Relaxed structures from a DFT study of Si on Sn's site in free-standing monolayer SnS (puckered)

They can include metastable forms and reference structures, such as a clean host or a free molecule. Learned potentials proposed many of the starting structures, and made any amorphous part.

A slab (S50SiSn49, charge +2), relaxed in r2SCAN+rVV10:
100
Lattice="19.7938 0 0 0 21.7673 0 0 0 19" pbc="T T F"
S 2.108 2.393 7.72
Sn 4.043 21.539 7.771
Sn 0.036 0.067 8.047
Sn 3.971 4.328 7.996
Sn 19.516 4.664 8.007
Sn 11.844 4.312 8.105
Sn 8 4.447 8.076
Sn 15.658 4.366 8.056
Sn 3.956 8.748 8.145
Sn 0.004 8.77 8.145
Sn 15.756 8.753 8.12
Sn 7.955 21.683 8.119
Sn 15.864 0.003 8.203
Sn 7.909 8.703 8.207
Sn 11.874 8.761 8.199
Sn 3.952 13.034 8.215
Sn 19.785 13.039 8.211
Sn 3.962 17.296 8.152
Sn 19.774 17.338 8.193
Sn 7.941 17.361 8.242
Sn 11.893 21.694 8.174
Sn 11.841 13.017 8.311
Sn 7.913 13.06 8.26
Sn 15.86 13.051 8.277
Sn 11.904 17.387 8.298
Sn 15.834 17.368 8.307
S 6.013 2.716 8.372
S 17.758 2.748 8.419
S 1.962 20.032 8.4
S 1.998 6.967 8.474
S 17.786 6.972 8.485
S 9.875 2.617 8.562
S 13.795 2.565 8.566
S 5.845 6.901 8.573
S 9.916 7.034 8.632
S 13.835 6.996 8.62
S 1.952 11.288 8.641
S 1.965 15.603 8.643
S 5.974 19.92 8.566
S 9.897 19.948 8.641
S 9.827 11.216 8.712
S 5.962 11.318 8.667
S 13.858 11.323 8.692
S 17.842 11.255 8.669
S 5.938 15.606 8.669
S 17.798 15.625 8.717
S 13.907 20.026 8.68
S 17.92 20.137 8.743
S 13.874 15.606 8.75
S 9.939 15.656 8.752
Si 2.319 2.074 9.797
S 3.876 0.625 10.253
S 0.541 1.107 10.495
S 3.185 3.91 10.534
S 7.856 0.465 10.625
S 15.816 4.749 10.617
S 11.881 4.769 10.649
S 7.931 4.882 10.643
S 19.656 4.879 10.554
S 11.844 0.413 10.7
S 15.903 0.57 10.703
S 0.05 8.98 10.718
S 15.852 9.096 10.67
S 3.945 9.157 10.697
S 0.051 17.844 10.717
S 3.918 17.843 10.67
S 7.781 8.967 10.796
S 11.894 9.142 10.767
S 3.945 13.426 10.759
S 15.87 13.424 10.831
S 0.002 13.451 10.758
S 7.917 13.49 10.805
S 7.892 17.822 10.787
S 11.916 17.884 10.827
S 15.883 17.874 10.84
Sn 5.931 2.304 10.907
S 11.844 13.38 10.864
Sn 17.786 2.506 10.978
Sn 1.856 6.487 10.971
Sn 2.002 19.632 10.977
Sn 9.871 2.151 11.101
Sn 13.83 2.168 11.126
Sn 13.824 6.492 11.143
Sn 17.704 6.603 11.06
Sn 6.142 6.786 11.089
Sn 5.93 19.541 11.11
Sn 9.971 6.511 11.161
Sn 1.965 10.85 11.177
Sn 9.925 10.836 11.23
Sn 17.841 10.785 11.186
Sn 5.872 10.893 11.198
Sn 13.893 10.852 11.224
Sn 1.971 15.193 11.193
Sn 5.914 15.196 11.212
Sn 9.901 19.592 11.194
Sn 13.883 19.636 11.227
Sn 17.865 19.555 11.236
Sn 13.865 15.133 11.276
Sn 9.89 15.203 11.28
Sn 17.843 15.18 11.252

A slab (S50SiSn49, charge +2), relaxed in r2SCAN+rVV10:
100
Lattice="19.7938 0 0 0 21.7673 0 0 0 19" pbc="T T F"
S 2.078 2.452 7.726
Sn 4.038 21.548 7.762
Sn 0.039 0.077 8.04
Sn 3.979 4.371 8.004
Sn 15.672 4.37 8.04
Sn 19.539 4.641 7.973
Sn 11.849 4.323 8.094
Sn 8.005 4.466 8.07
Sn 0 8.775 8.138
Sn 3.953 8.753 8.146
Sn 15.765 8.76 8.11
Sn 3.962 17.301 8.144
Sn 7.957 21.709 8.104
Sn 15.862 0.013 8.187
Sn 7.916 8.719 8.208
Sn 11.885 8.771 8.194
Sn 3.952 13.042 8.212
Sn 19.786 13.048 8.205
Sn 19.777 17.349 8.186
Sn 7.938 17.371 8.232
Sn 11.894 21.706 8.158
Sn 11.84 13.027 8.307
Sn 7.913 13.066 8.259
Sn 15.86 13.064 8.268
Sn 11.899 17.405 8.288
Sn 15.834 17.38 8.296
S 6.012 2.743 8.366
S 17.766 2.74 8.408
S 1.965 20.039 8.398
S 1.994 6.97 8.477
S 17.783 6.987 8.474
S 5.965 19.949 8.547
S 9.877 2.63 8.552
S 13.801 2.577 8.552
S 5.847 6.91 8.578
S 9.922 7.049 8.628
S 13.841 7.001 8.61
S 1.954 11.298 8.639
S 1.966 15.611 8.637
S 9.892 19.969 8.626
S 9.828 11.222 8.71
S 5.961 11.323 8.665
S 13.855 11.342 8.691
S 17.838 11.269 8.662
S 5.941 15.614 8.663
S 13.869 15.624 8.739
S 17.799 15.639 8.709
S 9.932 15.673 8.745
S 13.904 20.035 8.667
S 17.923 20.149 8.728
Si 2.312 2.101 9.796
S 3.87 0.656 10.237
S 0.54 1.115 10.492
S 3.19 3.93 10.545
S 19.655 4.875 10.522
S 7.857 0.481 10.611
S 11.886 4.776 10.639
S 15.823 4.751 10.6
S 7.94 4.894 10.639
S 11.848 0.425 10.685
S 15.904 0.574 10.688
S 0.042 8.996 10.709
S 15.852 9.107 10.664
S 3.943 9.162 10.697
S 0.052 17.857 10.71
S 3.922 17.852 10.661
S 7.786 8.979 10.797
S 11.902 9.151 10.763
S 3.947 13.437 10.756
S 15.866 13.444 10.821
S 0 13.462 10.752
S 7.918 13.497 10.803
S 7.883 17.851 10.773
S 11.909 17.902 10.816
S 15.885 17.891 10.828
Sn 5.94 2.321 10.898
S 11.84 13.401 10.859
Sn 17.797 2.508 10.968
Sn 1.855 6.469 10.972
Sn 17.709 6.605 11.041
Sn 2.006 19.637 10.973
Sn 9.878 2.164 11.09
Sn 13.837 2.177 11.113
Sn 13.834 6.495 11.132
Sn 6.153 6.798 11.093
Sn 5.922 19.564 11.094
Sn 9.982 6.523 11.156
Sn 9.935 10.845 11.229
Sn 17.841 10.795 11.18
Sn 1.96 10.853 11.174
Sn 5.868 10.9 11.197
Sn 13.902 10.861 11.222
Sn 1.971 15.2 11.188
Sn 5.916 15.206 11.207
Sn 17.843 15.194 11.244
Sn 9.897 19.614 11.18
Sn 17.865 19.571 11.224
Sn 13.88 19.651 11.214
Sn 9.887 15.216 11.274
Sn 13.864 15.152 11.266

A slab (S50SiSn49, charge +2), relaxed in r2SCAN+rVV10:
100
Lattice="19.7938 0 0 0 21.7673 0 0 0 19" pbc="T T F"
Sn 4.042 21.688 7.869
Sn 19.715 21.689 7.869
Sn 8.021 4.388 8
Sn 15.735 4.389 8.003
Sn 4.153 4.628 8.002
Sn 19.605 4.627 8.005
Sn 3.977 17.304 8.048
Sn 19.779 17.305 8.049
Sn 7.953 0.063 8.109
Sn 15.802 0.065 8.11
S 1.981 2.667 8.118
Sn 11.877 4.371 8.067
Sn 7.938 8.718 8.089
Sn 11.877 8.695 8.126
Sn 15.815 8.719 8.091
Sn 0.005 8.772 8.052
Sn 3.953 8.772 8.051
Sn 3.972 13.018 8.08
Sn 7.943 13.034 8.119
Sn 11.878 13.018 8.148
Sn 15.812 13.035 8.12
Sn 19.782 13.019 8.081
Sn 7.927 17.393 8.136
Sn 15.829 17.395 8.137
Sn 11.877 21.751 8.094
Sn 11.878 17.44 8.16
S 5.959 2.724 8.394
S 17.797 2.723 8.395
S 1.981 20.073 8.363
S 9.928 2.621 8.523
S 13.826 2.622 8.522
S 5.912 6.944 8.488
S 17.841 6.945 8.49
S 1.98 7.035 8.474
S 1.981 11.277 8.525
S 5.967 11.308 8.544
S 17.788 11.308 8.545
S 1.981 15.613 8.512
S 5.959 15.618 8.543
S 17.797 15.619 8.544
S 9.881 6.958 8.551
S 13.873 6.956 8.551
S 9.913 11.263 8.57
S 13.842 11.264 8.571
S 9.905 15.702 8.602
S 13.852 15.703 8.602
S 5.924 20.083 8.553
S 9.863 20.053 8.569
S 13.892 20.053 8.569
S 17.832 20.085 8.555
Si 1.982 1.583 9.842
S 0.225 0.738 10.489
S 3.741 0.738 10.488
S 0.038 4.792 10.541
S 3.922 4.79 10.538
S 11.877 0.428 10.633
S 7.869 0.574 10.625
S 15.885 0.576 10.626
S 7.875 4.764 10.567
S 11.876 4.821 10.615
S 15.88 4.763 10.57
S 3.975 9.124 10.599
S 7.897 9.095 10.629
S 15.858 9.095 10.631
S 19.78 9.124 10.601
S 0.004 13.444 10.621
S 3.958 13.443 10.621
S 0.022 17.818 10.577
S 3.941 17.817 10.576
S 11.878 9.065 10.682
S 7.939 13.467 10.662
S 11.878 13.466 10.687
S 15.816 13.469 10.663
S 7.872 17.878 10.679
S 11.878 17.921 10.698
S 15.884 17.879 10.68
Sn 6.077 2.549 10.946
Sn 17.676 2.551 10.947
Sn 1.982 19.537 10.932
Sn 1.981 6.554 11.009
Sn 5.888 6.552 11.037
Sn 17.865 6.553 11.039
Sn 9.928 2.193 11.073
Sn 13.825 2.194 11.073
Sn 9.906 6.537 11.084
Sn 13.845 6.537 11.084
Sn 9.886 10.822 11.107
Sn 13.869 10.823 11.108
Sn 1.981 10.856 11.068
Sn 5.939 10.861 11.084
Sn 17.816 10.862 11.085
Sn 1.981 15.172 11.065
Sn 5.939 15.173 11.084
Sn 9.905 15.201 11.131
Sn 13.85 15.203 11.131
Sn 17.817 15.174 11.085
Sn 5.911 19.543 11.079
Sn 17.846 19.544 11.08
Sn 9.887 19.635 11.11
Sn 13.868 19.636 11.11

A slab (S50SiSn49), relaxed in r2SCAN+rVV10:
100
Lattice="19.7938 0 0 0 21.7673 0 0 0 19" pbc="T T F"
Sn 0.024 21.718 7.938
Sn 3.937 21.718 7.94
Sn 3.966 17.368 8.03
Sn 19.787 17.369 8.029
Sn 7.906 0.022 8.066
Sn 11.876 0.006 8.074
Sn 15.847 0.023 8.066
Sn 7.914 4.345 8.072
Sn 11.876 4.34 8.089
Sn 15.839 4.344 8.074
Sn 0.01 4.361 8.072
Sn 3.949 4.361 8.071
Sn 0.005 8.697 8.089
Sn 3.954 8.698 8.089
Sn 7.925 8.697 8.087
Sn 11.877 8.684 8.107
Sn 15.829 8.698 8.087
Sn 3.966 13.039 8.073
Sn 19.787 13.04 8.073
Sn 7.929 13.052 8.094
Sn 11.877 13.059 8.104
Sn 15.824 13.052 8.094
Sn 7.919 17.417 8.08
Sn 11.876 17.443 8.1
Sn 15.835 17.418 8.079
S 1.98 19.972 8.406
S 1.98 2.594 8.49
S 5.917 2.615 8.462
S 9.891 2.606 8.507
S 13.862 2.606 8.507
S 17.836 2.614 8.464
S 9.895 6.949 8.526
S 13.859 6.95 8.526
S 1.979 6.97 8.535
S 5.944 6.97 8.501
S 17.81 6.969 8.502
S 1.98 11.317 8.513
S 5.952 11.317 8.518
S 9.913 11.321 8.534
S 13.841 11.32 8.535
S 17.801 11.318 8.518
S 1.98 15.649 8.476
S 5.957 15.657 8.501
S 9.898 15.706 8.531
S 13.855 15.707 8.532
S 17.795 15.658 8.501
S 9.883 20.049 8.507
S 13.87 20.049 8.505
S 5.912 20.051 8.472
S 17.843 20.051 8.469
S 0.188 0.526 10.447
S 3.773 0.525 10.449
S 11.876 0.44 10.604
S 7.858 0.46 10.591
S 15.895 0.458 10.59
S 3.973 4.779 10.597
S 7.897 4.759 10.606
S 11.877 4.769 10.621
S 15.856 4.76 10.607
S 19.78 4.777 10.599
S 3.963 9.143 10.617
S 7.924 9.14 10.617
S 11.877 9.12 10.637
S 15.83 9.139 10.617
S 19.79 9.144 10.618
S 3.961 13.496 10.6
S 7.928 13.503 10.623
S 11.877 13.522 10.634
S 15.825 13.504 10.623
S 19.792 13.496 10.599
S 0.004 17.837 10.551
S 3.955 17.836 10.552
S 7.889 17.891 10.61
S 11.877 17.899 10.627
S 15.864 17.894 10.609
Si 1.978 2.005 10.691
Sn 5.823 2.205 10.992
Sn 9.865 2.161 11.036
Sn 13.887 2.16 11.036
Sn 17.93 2.203 10.994
Sn 5.923 6.513 11.031
Sn 17.83 6.513 11.032
Sn 1.98 10.873 11.044
Sn 5.941 10.871 11.049
Sn 17.812 10.871 11.049
Sn 1.98 15.231 11.015
Sn 5.937 15.23 11.033
Sn 17.816 15.231 11.033
Sn 1.98 19.582 10.956
Sn 5.907 19.594 10.997
Sn 9.885 19.629 11.038
Sn 13.869 19.631 11.037
Sn 17.847 19.597 10.995
Sn 1.979 6.466 11.062
Sn 9.885 6.492 11.051
Sn 13.868 6.493 11.051
Sn 9.9 10.863 11.061
Sn 13.853 10.862 11.061
Sn 9.896 15.246 11.057
Sn 13.857 15.247 11.058

A slab (S50SiSn49), relaxed in r2SCAN+rVV10:
100
Lattice="19.7938 0 0 0 21.7673 0 0 0 19" pbc="T T F"
Sn 0.213 21.528 7.568
Sn 3.952 21.494 7.628
Sn 3.984 17.231 7.913
Sn 7.952 0.026 7.981
Sn 7.897 4.319 8.039
Sn 3.924 4.494 8.034
Sn 19.637 4.461 8.044
Sn 19.734 17.251 7.965
Sn 7.932 17.37 8.047
Sn 11.907 4.31 8.13
Sn 3.927 8.712 8.11
Sn 7.911 8.671 8.124
Sn 15.749 8.74 8.135
Sn 19.735 8.746 8.122
Sn 3.969 12.994 8.064
Sn 7.932 13.039 8.123
Sn 19.754 13.009 8.091
Sn 15.873 17.441 8.138
Sn 11.901 17.486 8.138
S 2.026 19.651 8.059
Sn 11.958 21.749 8.073
Sn 16.002 0.067 8.197
Sn 15.881 4.266 8.155
Sn 11.827 8.646 8.16
Sn 15.766 13.043 8.156
Sn 11.851 13.053 8.156
S 5.826 2.614 8.268
S 1.861 2.815 8.27
S 5.932 20.004 8.327
S 1.966 15.567 8.411
S 9.887 2.581 8.47
S 1.931 6.997 8.535
S 5.919 6.956 8.524
S 1.967 11.29 8.534
S 5.963 11.286 8.535
S 17.733 15.543 8.518
S 5.998 15.575 8.497
S 13.944 20.039 8.525
S 9.899 20.055 8.464
S 17.904 2.544 8.633
S 13.894 2.568 8.581
S 9.843 6.872 8.555
S 13.814 6.935 8.555
S 17.732 7.056 8.571
S 9.914 11.309 8.586
S 13.769 11.29 8.61
S 17.751 11.304 8.565
S 9.915 15.712 8.55
S 13.894 15.764 8.579
S 18.055 20.173 8.622
Si 1.434 1.107 9.576
S 3.497 0.446 10.057
S 3.959 17.779 10.435
S 7.79 0.467 10.491
S 0.008 17.693 10.48
S 11.881 0.403 10.604
S 7.789 4.621 10.596
S 3.914 4.762 10.582
S 19.696 4.869 10.597
S 3.951 9.13 10.641
S 3.965 13.468 10.583
S 19.788 13.467 10.616
S 7.855 17.922 10.563
S 15.932 0.403 10.724
S 11.836 4.721 10.662
S 15.813 4.807 10.656
S 7.906 9.118 10.654
S 11.812 9.052 10.696
S 15.763 9.158 10.677
S 19.765 9.159 10.657
S 7.943 13.486 10.654
S 15.776 13.471 10.687
S 11.873 13.571 10.681
S 11.874 17.937 10.655
S 15.961 17.953 10.663
Sn 1.977 19.493 10.65
Sn 5.704 2.212 10.765
Sn 5.877 19.594 10.87
Sn 9.84 2.12 10.994
Sn 5.875 6.455 11.048
Sn 1.975 15.219 10.976
Sn 5.941 15.196 11.031
Sn 9.886 19.659 11.004
Sn 13.934 2.081 11.11
Sn 9.817 6.391 11.066
Sn 1.932 6.503 11.058
Sn 13.809 6.493 11.083
Sn 17.76 6.59 11.098
Sn 9.869 10.829 11.109
Sn 13.771 10.84 11.131
Sn 1.97 10.878 11.071
Sn 5.93 10.86 11.068
Sn 17.765 10.881 11.097
Sn 17.803 15.2 11.052
Sn 9.889 15.277 11.078
Sn 13.855 15.273 11.102
Sn 17.979 19.574 11.104
Sn 13.933 19.695 11.059
Sn 17.993 2.432 11.213
S 0.478 1.245 11.432

A slab (S50SiSn49, charge +1, net moment 1 μB), relaxed in r2SCAN+rVV10:
100
Lattice="19.7938 0 0 0 21.7673 0 0 0 19" pbc="T T F"
Sn 0.004 21.72 7.915
Sn 3.96 21.719 7.915
Sn 7.966 4.372 8.019
Sn 15.785 4.371 8.016
Sn 4.047 4.494 7.989
Sn 19.707 4.497 7.986
Sn 3.97 17.339 8.037
Sn 19.783 17.339 8.037
Sn 7.919 0.039 8.072
Sn 11.877 -0.002 8.07
Sn 15.836 0.042 8.069
Sn 11.875 4.352 8.063
Sn 0.001 8.735 8.057
Sn 3.958 8.736 8.055
Sn 7.93 8.704 8.08
Sn 11.877 8.688 8.105
Sn 15.824 8.703 8.082
Sn 3.97 13.028 8.069
Sn 7.936 13.041 8.1
Sn 11.878 13.04 8.122
Sn 15.817 13.041 8.101
Sn 19.783 13.028 8.07
Sn 7.919 17.41 8.102
Sn 15.836 17.412 8.103
Sn 11.878 17.451 8.124
S 1.98 2.66 8.219
S 5.934 2.669 8.398
S 17.818 2.671 8.392
S 1.981 20.012 8.388
S 9.903 2.612 8.494
S 13.847 2.612 8.493
S 13.864 6.95 8.524
S 1.98 6.996 8.478
S 5.928 6.961 8.481
S 9.89 6.95 8.524
S 17.826 6.958 8.482
S 1.98 11.298 8.507
S 5.96 11.308 8.521
S 9.914 11.294 8.545
S 13.842 11.293 8.546
S 17.794 11.308 8.523
S 1.98 15.631 8.487
S 5.958 15.641 8.518
S 17.796 15.642 8.519
S 5.896 20.081 8.51
S 9.87 20.052 8.524
S 13.885 20.054 8.524
S 17.859 20.083 8.506
S 9.898 15.713 8.558
S 13.857 15.714 8.559
Si 1.978 1.933 10.231
S 0.228 0.673 10.446
S 3.732 0.669 10.447
S 0.027 4.76 10.529
S 3.936 4.762 10.53
S 11.875 0.44 10.602
S 7.852 0.517 10.59
S 15.901 0.519 10.588
S 7.883 4.758 10.569
S 11.877 4.784 10.602
S 15.871 4.754 10.567
S 3.964 9.13 10.594
S 7.91 9.111 10.617
S 11.877 9.09 10.648
S 15.844 9.109 10.618
S 19.789 9.13 10.596
S -0.001 13.468 10.604
S 3.961 13.468 10.603
S 7.934 13.485 10.635
S 15.82 13.485 10.637
S 0.015 17.826 10.564
S 3.946 17.825 10.564
S 7.876 17.895 10.638
S 15.881 17.898 10.639
S 11.877 13.501 10.655
S 11.878 17.918 10.656
Sn 5.928 2.376 10.942
Sn 17.817 2.384 10.937
Sn 1.982 19.557 10.943
Sn 9.887 2.181 11.035
Sn 13.86 2.18 11.033
Sn 1.98 6.502 11.005
Sn 5.905 6.515 11.013
Sn 17.85 6.512 11.013
Sn 1.98 10.863 11.044
Sn 1.98 15.199 11.032
Sn 5.907 19.572 11.031
Sn 17.85 19.577 11.027
Sn 9.891 6.503 11.052
Sn 13.862 6.503 11.051
Sn 9.894 10.837 11.076
Sn 13.86 10.836 11.076
Sn 5.938 10.859 11.056
Sn 17.815 10.859 11.057
Sn 5.938 15.2 11.053
Sn 9.898 15.228 11.084
Sn 13.855 15.228 11.085
Sn 17.815 15.2 11.054
Sn 9.887 19.644 11.06
Sn 13.87 19.644 11.06

A slab (S50SiSn49, charge +1, net moment 1 μB), relaxed in HSE06:
100
Lattice="19.8228 0 0 0 22.1929 0 0 0 19" pbc="T T F"
Sn 0.007 22.131 7.933
Sn 3.957 22.131 7.933
Sn 7.987 4.457 8.043
Sn 15.801 4.456 8.044
Sn 4.049 4.574 8.015
Sn 19.739 4.574 8.015
Sn 7.923 0.036 8.105
Sn 15.864 0.036 8.106
Sn 11.894 4.428 8.087
Sn 3.968 8.899 8.084
Sn 7.942 8.866 8.105
Sn 11.894 8.852 8.134
Sn 15.845 8.865 8.106
Sn 19.819 8.899 8.085
Sn 3.975 13.277 8.105
Sn 7.949 13.286 8.135
Sn 15.838 13.286 8.135
Sn 19.813 13.277 8.105
Sn 3.976 17.664 8.071
Sn 7.929 17.739 8.135
Sn 15.858 17.739 8.136
Sn 19.811 17.663 8.071
Sn 11.894 22.186 8.104
S 1.983 2.724 8.22
Sn 11.894 13.281 8.151
Sn 11.894 17.785 8.162
S 5.946 2.76 8.369
S 17.842 2.759 8.369
S 1.982 20.423 8.372
S 9.921 2.686 8.475
S 13.866 2.686 8.475
S 5.938 7.117 8.457
S 9.904 7.11 8.504
S 13.883 7.11 8.503
S 17.849 7.116 8.456
S 1.982 7.161 8.454
S 1.982 11.543 8.493
S 9.927 11.535 8.533
S 13.861 11.534 8.532
S 5.968 11.553 8.507
S 17.819 11.553 8.508
S 1.982 15.954 8.479
S 5.965 15.966 8.508
S 17.822 15.966 8.508
S 5.901 20.497 8.502
S 9.878 20.475 8.512
S 13.908 20.475 8.512
S 17.885 20.497 8.502
S 9.914 16.044 8.551
S 13.873 16.044 8.551
Si 1.983 1.963 10.214
S 0.235 0.712 10.449
S 3.731 0.711 10.449
S 0.018 4.888 10.546
S 3.946 4.889 10.546
S 11.894 0.472 10.627
S 7.855 0.569 10.612
S 15.933 0.569 10.613
S 7.895 4.869 10.587
S 11.894 4.904 10.619
S 15.892 4.869 10.587
S 3.97 9.327 10.616
S 7.922 9.309 10.635
S 15.865 9.309 10.635
S 19.817 9.327 10.616
S 3.966 13.75 10.631
S 19.821 13.751 10.631
S 0.016 18.194 10.589
S 3.948 18.194 10.589
S 11.894 9.287 10.668
S 7.944 13.768 10.661
S 11.894 13.784 10.674
S 15.843 13.769 10.661
S 7.887 18.268 10.66
S 11.894 18.303 10.683
S 15.901 18.269 10.66
Sn 5.935 2.435 10.904
Sn 17.854 2.434 10.905
Sn 1.983 19.927 10.921
Sn 9.906 2.222 11.008
Sn 13.882 2.222 11.008
Sn 1.982 6.635 10.971
Sn 5.921 6.638 10.981
Sn 9.905 6.623 11.023
Sn 13.882 6.623 11.022
Sn 17.867 6.638 10.981
Sn 1.982 11.063 11.019
Sn 5.948 11.06 11.032
Sn 17.839 11.06 11.032
Sn 1.982 15.483 11.015
Sn 5.946 15.485 11.034
Sn 17.841 15.486 11.035
Sn 5.912 19.941 11.015
Sn 17.876 19.943 11.016
Sn 9.897 20.024 11.039
Sn 13.891 20.025 11.039
Sn 9.909 11.035 11.053
Sn 13.878 11.035 11.053
Sn 9.912 15.511 11.067
Sn 13.875 15.511 11.067

A slab (S50SiSn49), relaxed in HSE06:
100
Lattice="19.8228 0 0 0 22.1929 0 0 0 19" pbc="T T F"
Sn 0.031 22.129 7.969
Sn 3.934 22.126 7.965
Sn 7.911 0.01 8.104
Sn 15.877 0.01 8.105
Sn 0.017 4.424 8.105
Sn 3.947 4.423 8.104
Sn 7.924 4.414 8.106
Sn 11.894 4.405 8.125
Sn 15.864 4.413 8.107
Sn 7.934 8.849 8.12
Sn 11.894 8.834 8.138
Sn 15.853 8.849 8.121
Sn 0.005 8.852 8.123
Sn 3.959 8.852 8.123
Sn 3.971 13.281 8.107
Sn 7.94 13.29 8.125
Sn 11.895 13.295 8.132
Sn 15.847 13.29 8.126
Sn 19.816 13.281 8.108
Sn 3.971 17.694 8.064
Sn 7.929 17.743 8.11
Sn 15.859 17.744 8.111
Sn 19.816 17.695 8.065
Sn 11.894 17.773 8.133
Sn 11.894 22.188 8.111
S 5.922 2.683 8.445
S 17.865 2.683 8.447
S 1.982 20.371 8.386
S 1.982 2.645 8.481
S 9.904 2.67 8.489
S 13.885 2.669 8.491
S 1.982 7.119 8.517
S 5.949 7.118 8.485
S 9.908 7.096 8.508
S 13.88 7.097 8.508
S 17.838 7.118 8.486
S 1.982 11.552 8.495
S 5.96 11.552 8.499
S 9.926 11.554 8.512
S 13.863 11.552 8.513
S 17.828 11.552 8.5
S 1.982 15.968 8.457
S 5.966 15.978 8.481
S 9.914 16.029 8.51
S 13.875 16.03 8.511
S 17.822 15.978 8.482
S 5.916 20.457 8.457
S 9.895 20.461 8.488
S 13.893 20.46 8.487
S 17.872 20.458 8.458
S 0.2 0.555 10.465
S 3.764 0.553 10.461
S 7.86 0.486 10.621
S 11.894 0.463 10.633
S 15.927 0.483 10.622
S 3.974 4.883 10.623
S 7.908 4.863 10.632
S 11.894 4.875 10.649
S 15.879 4.865 10.634
S 19.812 4.882 10.624
S 3.968 9.336 10.644
S 7.934 9.332 10.642
S 15.854 9.331 10.643
S 19.819 9.337 10.644
S 3.967 13.775 10.626
S 7.94 13.781 10.644
S 15.848 13.781 10.645
S 19.82 13.775 10.626
S 0.007 18.196 10.579
S 3.959 18.196 10.579
S 7.901 18.257 10.631
S 15.887 18.258 10.632
Si 1.984 2.042 10.673
S 11.893 9.312 10.659
S 11.895 13.8 10.653
S 11.894 18.269 10.65
Sn 1.983 19.948 10.928
Sn 5.821 2.232 10.965
Sn 9.877 2.187 11.012
Sn 13.912 2.186 11.013
Sn 17.968 2.231 10.967
Sn 1.982 6.584 11.035
Sn 5.93 6.62 11.005
Sn 9.898 6.601 11.026
Sn 13.889 6.602 11.026
Sn 17.857 6.62 11.007
Sn 1.982 11.071 11.018
Sn 5.95 11.068 11.021
Sn 9.915 11.058 11.031
Sn 13.873 11.057 11.032
Sn 17.837 11.069 11.022
Sn 1.982 15.515 10.988
Sn 5.947 15.513 11.005
Sn 9.911 15.528 11.027
Sn 13.878 15.528 11.028
Sn 17.841 15.513 11.006
Sn 5.914 19.958 10.974
Sn 9.898 20.001 11.01
Sn 13.89 20.002 11.01
Sn 17.874 19.959 10.975

A slab (S50SiSn49, charge -1, net moment 1 μB), relaxed in r2SCAN+rVV10:
100
Lattice="19.7938 0 0 0 21.7673 0 0 0 19" pbc="T T F"
Sn 0.142 21.424 7.558
Sn 3.901 21.562 7.864
Sn 19.77 17.267 8.047
Sn 4.009 17.338 8.109
Sn 8.009 0.039 8.188
Sn 19.63 4.513 8.232
Sn 0.014 13.018 8.23
Sn 15.803 13.055 8.243
Sn 7.926 17.445 8.239
Sn 11.907 17.441 8.202
Sn 15.875 17.369 8.175
S 1.948 19.624 8.229
Sn 11.969 21.758 8.207
Sn 15.967 0.066 8.256
Sn 11.879 4.366 8.304
Sn 15.852 4.356 8.265
Sn 0.014 8.728 8.318
Sn 11.796 8.697 8.311
Sn 15.769 8.784 8.291
Sn 3.992 13.025 8.265
Sn 7.902 13.065 8.309
Sn 11.825 13.051 8.279
Sn 7.812 4.216 8.398
Sn 3.961 8.649 8.367
Sn 7.866 8.63 8.369
S 1.782 2.788 8.468
Sn 4.002 4.278 8.461
S 17.729 15.503 8.577
S 2.018 15.63 8.551
S 13.896 15.686 8.632
S 9.976 20.028 8.613
S 13.946 20.044 8.599
S 5.932 20.117 8.557
S 9.908 2.602 8.709
S 13.892 2.636 8.696
S 17.835 2.629 8.721
S 9.838 6.897 8.748
S 13.805 7.01 8.703
S 17.761 7.093 8.746
S 2.01 11.311 8.721
S 9.868 11.326 8.749
S 13.765 11.305 8.707
S 17.808 11.318 8.681
S 6.001 15.655 8.688
S 9.897 15.729 8.654
S 17.974 20.126 8.651
S 5.865 2.391 8.826
S 1.978 6.948 8.768
S 5.908 6.902 8.842
S 5.958 11.308 8.754
Si 1.214 1.011 9.607
S 3.226 0.364 10.242
S 19.732 17.664 10.553
S 3.976 17.918 10.625
S 8.094 0.32 10.734
S 11.967 0.414 10.74
S 0.022 13.526 10.741
S 11.946 17.864 10.711
S 15.939 17.908 10.69
S 7.877 17.992 10.745
S 15.921 0.401 10.783
S 11.868 4.769 10.83
S 19.692 4.849 10.792
S 15.797 4.883 10.773
S 11.818 9.125 10.838
S 15.781 9.221 10.821
S 19.788 9.19 10.836
S 3.973 13.54 10.773
S 15.79 13.457 10.766
S 7.938 13.551 10.83
S 11.857 13.588 10.792
Sn 1.934 19.543 10.844
S 7.874 4.661 10.912
S 3.955 9.149 10.885
S 7.902 9.134 10.886
S 3.903 4.672 10.967
Sn 17.81 15.242 11.122
Sn 1.982 15.296 11.112
Sn 13.938 19.63 11.126
Sn 17.952 19.557 11.145
Sn 5.876 19.802 11.098
Sn 9.963 2.115 11.227
Sn 13.956 2.113 11.212
Sn 13.81 6.563 11.228
Sn 13.786 10.917 11.236
Sn 17.791 10.933 11.217
Sn 5.949 15.276 11.211
Sn 9.891 15.337 11.189
Sn 13.865 15.271 11.169
Sn 9.94 19.617 11.16
Sn 5.835 1.597 11.283
Sn 17.833 2.389 11.296
Sn 1.952 6.442 11.293
Sn 9.834 6.44 11.269
Sn 17.778 6.597 11.267
Sn 1.984 10.903 11.257
Sn 5.929 10.874 11.281
Sn 9.865 10.867 11.274
S 0.185 1 11.442
Sn 5.881 6.365 11.367
